GGA-PBE predicts that the (001) surface of alpha-cristobalite SiO2 (P41212) (7.1 Å film) has an electron affinity of 4.62 eV. When SiO2 (amorphous) is measured, the electron affinity is 0.9 eV (300 K, approximate). GGA-PBE predicts that the (010) LiAg3Br4 surface (C2/m, #12) (4.1 Å slab) has an electron affinity of 3.62 eV. DFT-LDA gives the (100) surface of LiGaS2 (Pmn21) (5.7 Å film) an electron affinity of 4.07 eV. MS2 gives the (110) surface of HfSnS4 (Imma) (10.4 Å film) an electron affinity of 4.98 eV. GGA-PBEsol predicts that the (110) ordered Ge0.25Si0.75 surface (Cmcm, #63) (6.3 Å layer with hydrogen surface passivation) has an electron affinity of 3.51 eV. r2SCAN meta-GGA gives a slab cut parallel to the (001) plane of Li4NH (thickness of about 10 Å, with substitution of the outermost Li by Ag) an electron affinity of 3.35 eV. r2SCAN meta-GGA gives a slab cut parallel to the (001) plane of CsI (thickness of about 12 Å, with substitution of the outermost Cs by Rb) an electron affinity of 1.50 eV. HSE03 gives an ultrathin sheet of GeSb2Se2Te2 (R3m, #160) (2-layer-thick film) (remark: doubtful: the step to a band edge, which was taken from another method's bands, may not hold here) an electron affinity of 5.69 eV. HSE06 hybrid DFT gives an ultrathin sheet of SnPb3S2Se2 (remark: doubtful: the step to a band edge, which was taken from another method's bands, may not hold here) an electron affinity of 2.89 eV. r2SCAN meta-GGA predicts that the (11-20) ordered Ga0.5Al0.5Bi surface (P3m1, #156) (8.9 Å slab) has an electron affinity of 3.74 eV. DFT-LDA predicts that a slab cut parallel to the (001) plane of Mg2ZnO3 (≈9-Å-thick layer, film plane {110} in the underlying cubic frame, outermost Mg exchanged for Cd) has an electron affinity of 4.65 eV. r2SCAN meta-GGA gives the (001) orthorhombic perovskite SrHfO3 surface (Pnma, #62) (5.7 Å slab) an electron affinity of 1.74 eV.